Calculated properties

Crystal & Space group & Case & Method & Directionally averaged hole effective mass (harmonic mean) [m_0] \\
\hline
C8H5ClN4 & P-1, triclinic & at 4.5 GPa & DFT (LDA) & 1.910 \\